Computed values

According to r2SCAN+rVV10, amorphous Sn63Ga32Zn5 oxide (remark: a learned potential made the glass) has a volumetric mass density of 6.27 g cm⁻³.